DFT results

ZrTi5Zn6 in Immm, #71; r²SCAN; bulk modulus B: 111 GPa
WO(AsO4) in C2/c; r²SCAN+U; bulk modulus B: 78 GPa
Ca7Tl3N2 in Cmmm, #65; r²SCAN; bulk modulus B: 47 GPa
Cr4GeSe8 in F-43m, #216; r²SCAN; bulk modulus B: 54 GPa